DFT results

Compound & Case & Functional & Remark & Square of the thickness-mode electromechanical coupling factor k$_{t}$ [%] \\
\hline
wurtzite-structure GaN containing 4.17 at.% lithium and 4.17 at.% tantalum relative to total cations & 0 GPa, Ga$_{44}$Li$_{2}$Ta$_{2}$N$_{48}$ quasirandom supercell, single configuration & DFT-LDA & not checked against measurements & 2.2 \\
wz-AlN containing Mg and Hf at overall cation-site fractions of 25% and 25%, with the dopants arranged in unbroken columns along [0001] & no external stress, supercell composition Al$_{24}$Mg$_{12}$Hf$_{12}$N$_{48}$ & GGA-PBEsol & the same calculation in r2SCAN+rVV10 missed its lab check & 26.5 \\